{"compound": "TiSi2C3", "space_group": "P3m1", "system": "-1.5% isotropic strain within the (0001) plane", "method": "LDA", "strain energy per atom [meV/atom]": 7.486, "average in-plane stress (tensile positive) [GPa]": -7.386}
{"compound": "zinc oxide (ZnO)", "system": "+3% isotropic strain within the (11-20) plane", "method": "PET-OMAD-S (machine-learned potential)", "strain energy per atom [meV/atom]": 12.13, "average in-plane stress (tensile positive) [GPa]": 5.694}